Within DFT (LDA), Hf$_4$CN$_3$ [No. 221] (-0.5% biaxial strain in the (001) plane) is found to have a density of states within about 0.2 eV of the Fermi level of 0.269 states/eV per atom. Within DFT-PBE, TaHg2 [Cmmm] is found to have a density of states within about 0.2 eV of the Fermi level of 0.435 states/eV per atom. TaNb$_3$CN$_3$ [No. 25] (-1% uniaxial strain along [001]) was studied in DFT-PBE, where its density of states within about 0.2 eV of the Fermi level equals 0.364 states/eV per atom, its energy relative to the unstrained cell equals 1.546 meV/atom and its uniaxial stress, positive in tension equals -4.718 GPa. VMoSe4 [P-6m2] (on the lattice of NbMoSe4) was studied in PBE+D3(BJ), where its density of states within about 0.2 eV of the Fermi level equals 0.235 states/eV per atom, its spin polarisation near the Fermi level equals -41.98 % and its largest spin moment on one atom equals 0.892 μB. Within DFT-PBEsol, cubic Laves phase LuAl$_2$ [No. 227] (remark: doubtful) is found to have a density of states within about 0.2 eV of the Fermi level of 0.626 states/eV per atom. Within DFT-r2SCAN, AgCu$_4$ [No. 12] (+2% biaxial strain in the (100) plane) is found to have a density of states within about 0.2 eV of the Fermi level of 0.297 states/eV per atom, an energy relative to the unstrained cell of 2.438 meV/atom and a mean in-plane stress, positive in tension of 1.292 GPa. V$_6$CoCu [No. 187] was studied in DFT-PBE, where its density of states within about 0.2 eV of the Fermi level equals 1.521 states/eV per atom, its spin polarisation near the Fermi level equals 3.25 % and its largest spin moment on one atom equals 0.586 μB. FeRhPtAl [No. 47] (+3% uniaxial strain along [010]) was studied in LAK, where its density of states within about 0.2 eV of the Fermi level equals 0.568 states/eV per atom, its mean Fermi velocity equals 3.445 10⁵ m/s, its spin polarisation near the Fermi level equals -68.72 % and its largest spin moment on one atom equals 3.386 μB. Within optB88-vdW, Ta$_3$W$_3$N$_4$ [No. 99] (+0.75% uniaxial strain along [001]) is found to have a density of states within about 0.2 eV of the Fermi level of 0.287 states/eV per atom, an energy relative to the unstrained cell of 0.823 meV/atom and a uniaxial stress, positive in tension of 3.138 GPa. Mo2GaC MAX phase [P63/mmc] (-0.8% uniaxial strain along [1-100]) was studied in DFT-PBEsol, where its density of states within about 0.2 eV of the Fermi level equals 0.547 states/eV per atom, its energy relative to the unstrained cell equals 0.517 meV/atom and its uniaxial stress, positive in tension equals -1.690 GPa. WMoSi$_2$C$_4$ [No. 156] (-0.5% biaxial strain in the (0001) plane) was studied in DFT-PBEsol, where its density of states within about 0.2 eV of the Fermi level equals 0.404 states/eV per atom, its energy relative to the unstrained cell equals 1.003 meV/atom and its mean in-plane stress, positive in tension equals -2.183 GPa. WMoP2Br2 [P-6m2, no. 187] (at p = 0.5 GPa) was studied in vdW-DF-cx, where its density of states within about 0.2 eV of the Fermi level equals 0.933 states/eV per atom.